Simulation summary

With LDA, we obtain for a neutral Sc interstitial in ScCuIn in P63/mmc (36-atom cell, from the pure elements) (remark: doubtful: it includes the strain energy of another functional's geometry) a defect formation energy of 0.32 eV.